Computed values

## amorphous InGaZnO4, O atom (neighbours Ga at 1.84 Å (which has 4 O), Ga at 1.84 Å (4 O), Zn at 2.03 Å (4 O); 3.77 Å from the defect) at an O vacancy (charge 0; the missing O was bonded to 1 In and 2 Ga; nearest metals Ga at 1.9 Å, In at 2.2 Å, Ga at 3.0 Å, In at 3.0 Å and Zn at 3.5 Å), 1 eV broadening, energy scale calibrated to ZnO's measured peak
LAK with a full core hole on r2SCAN geometries results
remark: such values missed their lab check; a learned potential made the glass; includes a lasting rearrangement of the glass
photon energy at which the O K-edge absorption cross section first reaches 0.25 Mb: 532.68 eV
intensity-weighted mean energy of the O K-edge absorption (528–548 eV): 538.65 eV
energy position of peak 1 of 4 in the O K-edge X-ray absorption near-edge structure: 535.0 eV
O K-edge NEXAFS peak energy (2nd peak out of 4): 537.1 eV
E$_{peak}$ (O K-edge absorption, peak 3 of 4): 540.9 eV
O K-edge XAS peak position (4th of 4 peaks): 544.9 eV

## a-In–Ga–Zn–O with cation ratio In:Ga:Zn = 1:1:4, O atom (neighbours Ga at 1.90 Å (which has 4 O), Zn at 2.02 Å (5 O), Zn at 2.07 Å (4 O), Zn at 2.10 Å (5 O); 3.96 Å from the defect) at an O vacancy (charge 0; the missing O was bonded to 1 In, 1 Ga and 1 Zn; nearest metals Ga at 1.4 Å, Zn at 1.5 Å, In at 2.8 Å, Ga at 3.3 Å and Zn at 3.5 Å), 1 eV broadening applied, energy calibrant: measured ZnO peak
r2SCAN with half a core hole results
remark: such values missed their lab check; a learned potential made the glass
photon energy at which the O K-edge absorption cross section first reaches 0.25 Mb: 532.18 eV
intensity-weighted mean energy of the O K-edge absorption (528–548 eV): 538.74 eV
energy position of peak 1 of 2 in the O K-edge X-ray absorption near-edge structure: 534.8 eV
O K-edge NEXAFS peak energy (2nd peak out of 2): 537.9 eV

## a-In–Ga–Zn–O with cation ratio In:Ga:Zn = 1:3:2, O atom (neighbours Ga at 1.84 Å (which has 4 O), In at 2.09 Å (5 O), In at 2.16 Å (6 O)), defect-free quenched configuration #3, spectral broadening 1 eV, measured ZnO peak used as the energy calibration standard
r2SCAN with half a core hole results
remark: such values missed their lab check; a learned potential made the glass
photon energy at which the O K-edge absorption cross section first reaches 0.25 Mb: 531.69 eV
intensity-weighted mean energy of the O K-edge absorption (528–548 eV): 538.93 eV
energy position of peak 1 of 3 in the O K-edge X-ray absorption near-edge structure: 533.0 eV
O K-edge NEXAFS peak energy (2nd peak out of 3): 535.0 eV
E$_{peak}$ (O K-edge absorption, peak 3 of 3): 539.2 eV

## a-In–Ga–Zn–O with cation ratio In:Ga:Zn = 5:1:3, O atom (neighbours Zn at 1.98 Å (which has 4 O), Zn at 1.99 Å (4 O), In at 2.24 Å (6 O), In at 2.38 Å (6 O)), defect-free quenched configuration #1, spectral broadening 1 eV, measured ZnO peak used as the energy calibration standard
r2SCAN with half a core hole results
remark: such values missed their lab check; a learned potential made the glass
photon energy at which the O K-edge absorption cross section first reaches 0.25 Mb: 531.25 eV
intensity-weighted mean energy of the O K-edge absorption (528–548 eV): 538.29 eV
energy position of peak 1 of 3 in the O K-edge X-ray absorption near-edge structure: 533.6 eV
O K-edge NEXAFS peak energy (2nd peak out of 3): 537.7 eV
E$_{peak}$ (O K-edge absorption, peak 3 of 3): 542.4 eV

## amorphous In-Ga-Zn oxide (In:Ga:Zn = 3:1:1), O atom (neighbours Ga at 1.88 Å (which has 4 O), In at 2.17 Å (6 O), In at 2.24 Å (6 O), In at 2.38 Å (5 O)), defect-free, quenched sample 1, 1 eV broadening, energy scale calibrated to ZnO's measured peak
r2SCAN with half a core hole results
remark: such values missed their lab check; a learned potential made the glass
photon energy at which the O K-edge absorption cross section first reaches 0.25 Mb: 532.18 eV
intensity-weighted mean energy of the O K-edge absorption (528–548 eV): 538.37 eV
energy position of peak 1 of 2 in the O K-edge X-ray absorption near-edge structure: 534.2 eV
O K-edge NEXAFS peak energy (2nd peak out of 2): 539.7 eV

## a-In–Ga–Zn–O with cation ratio In:Ga:Zn = 5:1:6, O atom (neighbours Ga at 1.83 Å (which has 4 O), Zn at 1.96 Å (4 O), In at 2.04 Å (5 O)), defect-free quenched configuration #1, spectral broadening 1 eV, measured ZnO peak used as the energy calibration standard
r2SCAN with a full core hole results
remark: such values missed their lab check; a learned potential made the glass
photon energy at which the O K-edge absorption cross section first reaches 0.25 Mb: 532.12 eV
intensity-weighted mean energy of the O K-edge absorption (528–548 eV): 538.59 eV
energy position of peak 1 of 2 in the O K-edge X-ray absorption near-edge structure: 533.7 eV
O K-edge NEXAFS peak energy (2nd peak out of 2): 537.1 eV

## amorphous oxide of In and Zn in the atomic ratio 1:3, O atom (neighbours Zn at 2.02 Å (which has 4 O), Zn at 2.04 Å (4 O), Zn at 2.05 Å (4 O), In at 2.20 Å (5 O); 2.07 Å from the defect) at an O vacancy (charge +2; the missing O was bonded to 1 In and 3 Zn; nearest metals Zn at 1.9 Å, In at 2.6 Å, Zn at 2.7 Å, Zn at 2.7 Å and Zn at 3.1 Å), 1 eV broadening applied, energy calibrant: measured ZnO peak
LAK with a full core hole on r2SCAN geometries results
remark: such values missed their lab check; a learned potential made the glass
photon energy at which the O K-edge absorption cross section first reaches 0.25 Mb: 531.38 eV
intensity-weighted mean energy of the O K-edge absorption (528–548 eV): 538.22 eV
energy position of peak 1 of 3 in the O K-edge X-ray absorption near-edge structure: 533.6 eV
O K-edge NEXAFS peak energy (2nd peak out of 3): 540.4 eV
E$_{peak}$ (O K-edge absorption, peak 3 of 3): 542.9 eV

## a-In–Ga–Zn–O with cation ratio In:Ga:Zn = 3:1:2, O atom (neighbours Ga at 1.83 Å (which has 5 O), In at 2.08 Å (5 O), In at 2.11 Å (6 O)), defect-free quenched configuration #2, spectral broadening 1 eV, measured ZnO peak used as the energy calibration standard
r2SCAN with half a core hole results
remark: such values missed their lab check; a learned potential made the glass
photon energy at which the O K-edge absorption cross section first reaches 0.25 Mb: 532.14 eV
intensity-weighted mean energy of the O K-edge absorption (528–548 eV): 539.21 eV
energy position of peak 1 of 4 in the O K-edge X-ray absorption near-edge structure: 534.1 eV
O K-edge NEXAFS peak energy (2nd peak out of 4): 536.2 eV
E$_{peak}$ (O K-edge absorption, peak 3 of 4): 540.7 eV
O K-edge XAS peak position (4th of 4 peaks): 545.8 eV

## a-In–Ga–Zn–O with cation ratio In:Ga:Zn = 10:1:1, O atom (of a hydroxyl; neighbours Zn at 2.13 Å (which has 5 O), In at 2.20 Å (6 O), In at 2.28 Å (5 O); H at 1.003 Å; 1.0 Å from the defect) at interstitial H (charge +1; as a hydroxyl; nearest metals Zn at 2.4 Å, In at 2.6 Å, Ga at 2.6 Å, In at 2.7 Å and In at 2.8 Å), 1 eV broadening applied, energy calibrant: measured ZnO peak
LAK with a full core hole on r2SCAN geometries results
remark: such values missed their lab check; a learned potential made the glass
photon energy at which the O K-edge absorption cross section first reaches 0.25 Mb: 533.42 eV
intensity-weighted mean energy of the O K-edge absorption (528–548 eV): 539.33 eV
energy position of peak 1 of 2 in the O K-edge X-ray absorption near-edge structure: 535.3 eV
O K-edge NEXAFS peak energy (2nd peak out of 2): 539.0 eV

## amorphous oxide of In and Ga in the atomic ratio 1:1, O atom (neighbours Ga at 1.87 Å (which has 4 O), Ga at 1.91 Å (6 O), In at 2.06 Å (6 O)), defect-free quenched configuration #3, spectral broadening 1 eV, measured ZnO peak used as the energy calibration standard
LAK with a full core hole on r2SCAN geometries results
remark: such values missed their lab check; a learned potential made the glass
photon energy at which the O K-edge absorption cross section first reaches 0.25 Mb: 532.13 eV
intensity-weighted mean energy of the O K-edge absorption (528–548 eV): 539.08 eV
energy position of peak 1 of 3 in the O K-edge X-ray absorption near-edge structure: 535.1 eV
O K-edge NEXAFS peak energy (2nd peak out of 3): 539.3 eV
E$_{peak}$ (O K-edge absorption, peak 3 of 3): 542.7 eV

## a-In–Ga–Zn–O with cation ratio In:Ga:Zn = 2:1:1, O atom (of a hydroxyl; neighbours Zn at 2.04 Å (which has 4 O), In at 2.14 Å (6 O), Ga at 2.18 Å (5 O); H at 1.022 Å; 1.02 Å from the defect) at interstitial H (charge +1; as a hydroxyl; nearest metals Zn at 2.4 Å, Ga at 2.5 Å, In at 2.6 Å, In at 2.7 Å and In at 2.7 Å), 1 eV broadening applied, energy calibrant: measured ZnO peak
LAK with a full core hole on r2SCAN geometries results
remark: such values missed their lab check; a learned potential made the glass
photon energy at which the O K-edge absorption cross section first reaches 0.25 Mb: 533.28 eV
intensity-weighted mean energy of the O K-edge absorption (528–548 eV): 539.54 eV
energy position of peak 1 of 2 in the O K-edge X-ray absorption near-edge structure: 535.8 eV
O K-edge NEXAFS peak energy (2nd peak out of 2): 540.4 eV

## a-In–Ga–Zn–O with cation ratio In:Ga:Zn = 4:1:1, O atom (neighbours Ga at 1.83 Å (which has 4 O), In at 2.10 Å (5 O), In at 2.14 Å (5 O)), defect-free quenched configuration #2, spectral broadening 1 eV, measured ZnO peak used as the energy calibration standard
r2SCAN with half a core hole results
remark: such values missed their lab check; a learned potential made the glass
photon energy at which the O K-edge absorption cross section first reaches 0.25 Mb: 531.82 eV
intensity-weighted mean energy of the O K-edge absorption (528–548 eV): 538.74 eV
energy position of peak 1 of 2 in the O K-edge X-ray absorption near-edge structure: 533.3 eV
O K-edge NEXAFS peak energy (2nd peak out of 2): 537.9 eV

## amorphous oxide of In and Zn in the atomic ratio 1:1, O atom (neighbours Zn at 2.16 Å (which has 4 O), Zn at 2.27 Å (4 O), In at 2.30 Å (5 O), In at 2.35 Å (6 O), In at 2.40 Å (6 O)), defect-free quenched configuration #4, spectral broadening 1 eV, measured ZnO peak used as the energy calibration standard
LAK with a full core hole on r2SCAN geometries results
remark: such values missed their lab check; a learned potential made the glass
photon energy at which the O K-edge absorption cross section first reaches 0.25 Mb: 531.11 eV
intensity-weighted mean energy of the O K-edge absorption (528–548 eV): 537.48 eV
energy position of peak 1 of 2 in the O K-edge X-ray absorption near-edge structure: 532.7 eV
O K-edge NEXAFS peak energy (2nd peak out of 2): 536.8 eV

## a-In–Ga–Zn–O with cation ratio In:Ga:Zn = 2:1:2, O atom (neighbours Zn at 2.05 Å (which has 4 O), In at 2.16 Å (5 O), In at 2.32 Å (5 O), In at 2.32 Å (5 O)), defect-free quenched configuration #1, spectral broadening 1 eV, measured ZnO peak used as the energy calibration standard
LAK with a full core hole on r2SCAN geometries results
remark: such values missed their lab check; a learned potential made the glass
photon energy at which the O K-edge absorption cross section first reaches 0.25 Mb: 530.90 eV
intensity-weighted mean energy of the O K-edge absorption (528–548 eV): 538.25 eV
energy position of peak 1 of 5 in the O K-edge X-ray absorption near-edge structure: 532.5 eV
O K-edge NEXAFS peak energy (2nd peak out of 5): 535.6 eV
E$_{peak}$ (O K-edge absorption, peak 3 of 5): 538.3 eV
O K-edge XAS peak position (4th of 5 peaks): 540.5 eV

## a-In–Ga–Zn–O with cation ratio In:Ga:Zn = 1:3:6, O atom (neighbours Ga at 1.85 Å (which has 4 O), Zn at 1.90 Å (4 O), Ga at 1.90 Å (4 O)), defect-free quenched configuration #4, spectral broadening 1 eV, measured ZnO peak used as the energy calibration standard
LAK with a full core hole on r2SCAN geometries results
remark: such values missed their lab check; a learned potential made the glass
photon energy at which the O K-edge absorption cross section first reaches 0.25 Mb: 532.59 eV
intensity-weighted mean energy of the O K-edge absorption (528–548 eV): 538.78 eV
energy position of peak 1 of 3 in the O K-edge X-ray absorption near-edge structure: 534.1 eV
O K-edge NEXAFS peak energy (2nd peak out of 3): 536.2 eV
E$_{peak}$ (O K-edge absorption, peak 3 of 3): 538.8 eV

## amorphous In-Ga oxide (In:Ga = 3:1), hydroxyl's O at interstitial H (charge +1)
r2SCAN with half a core hole results
remark: such values missed their lab check; a learned potential made the glass; some sites aren't minima in HSE06; some sites include a lasting rearrangement of the glass
mean of 16 site-resolved O K-edge NEXAFS onsets (threshold of 0.25 Mb, spectra broadened by 1 eV and calibrated to the experimental peak of ZnO): 533.49 eV
16-site minimum of the O K-shell photoabsorption threshold E$_{th}$ (0.25 Mb crossing, 1 eV smearing, calibrated to the experimental ZnO peak position): 532.54 eV
highest O K-edge XAS onset energy among 16 sites (at a cross section of 0.25 Mb, broadened by 1 eV, aligned to the experimental ZnO peak): 534.48 eV
1σ spread in the O K-edge onset energy across 16 sites: 0.43 eV
average O K-edge XAS onset for the 4 atoms with 2 In and 1 Ga nearest neighbors (σ$_{abs}$ = 0.25 Mb, 1 eV broadening, calibrated against the measured peak of ZnO): 533.64 eV
site-averaged O K-edge XANES onset energy (9 sites with 3 In nearest neighbors, 0.25 Mb cross-section criterion, 1 eV broadening, energy scale aligned with the measured ZnO peak): 533.28 eV

## a-In–Ga–Zn–O with cation ratio In:Ga:Zn = 4:2:3, O atom (neighbours In at 2.04 Å (which has 5 O), In at 2.08 Å (5 O), In at 2.15 Å (6 O)), defect-free, quenched sample 3, rearranged to a lower-energy structure, broadened by 1 eV, energy axis aligned to the experimental ZnO peak
r2SCAN with a full core hole results
remark: such values missed their lab check; a learned potential made the glass
photon energy at which the O K-edge absorption cross section first reaches 0.25 Mb: 531.27 eV
intensity-weighted mean energy of the O K-edge absorption (528–548 eV): 538.03 eV
energy position of peak 1 of 2 in the O K-edge X-ray absorption near-edge structure: 533.3 eV
O K-edge NEXAFS peak energy (2nd peak out of 2): 539.2 eV

## a-In–Ga–Zn–O with cation ratio In:Ga:Zn = 1:2:1, O atom (neighbours Ga at 1.79 Å (which has 4 O), In at 2.10 Å (5 O), In at 2.20 Å (6 O)), defect-free quenched configuration #1, spectral broadening 1 eV, measured ZnO peak used as the energy calibration standard
r2SCAN with half a core hole results
remark: such values missed their lab check; a learned potential made the glass
photon energy at which the O K-edge absorption cross section first reaches 0.25 Mb: 531.18 eV
intensity-weighted mean energy of the O K-edge absorption (528–548 eV): 539.02 eV
energy position of peak 1 of 2 in the O K-edge X-ray absorption near-edge structure: 534.6 eV
O K-edge NEXAFS peak energy (2nd peak out of 2): 540.1 eV

## a-In$_{2}$O$_{3}$, O atom (neighbours In at 2.08 Å (which has 6 O), In at 2.13 Å (6 O), In at 2.27 Å (5 O), In at 2.29 Å (6 O)), defect-free quenched configuration #4, spectral broadening 1 eV, measured ZnO peak used as the energy calibration standard
r2SCAN with a full core hole results
remark: such values missed their lab check; a learned potential made the glass
photon energy at which the O K-edge absorption cross section first reaches 0.25 Mb: 531.83 eV
intensity-weighted mean energy of the O K-edge absorption (528–548 eV): 537.96 eV
energy position of peak 1 of 2 in the O K-edge X-ray absorption near-edge structure: 533.6 eV
O K-edge NEXAFS peak energy (2nd peak out of 2): 538.2 eV

## a-In–Ga–Zn–O with cation ratio In:Ga:Zn = 1:1:2, O atom (neighbours Zn at 1.94 Å (which has 4 O), Zn at 2.10 Å (5 O), In at 2.18 Å (5 O), In at 2.30 Å (6 O)), defect-free quenched configuration #3, spectral broadening 1 eV, measured ZnO peak used as the energy calibration standard
LAK with a full core hole on r2SCAN geometries results
remark: such values missed their lab check; a learned potential made the glass
photon energy at which the O K-edge absorption cross section first reaches 0.25 Mb: 531.40 eV
intensity-weighted mean energy of the O K-edge absorption (528–548 eV): 537.97 eV
energy position of peak 1 of 2 in the O K-edge X-ray absorption near-edge structure: 532.7 eV
O K-edge NEXAFS peak energy (2nd peak out of 2): 538.0 eV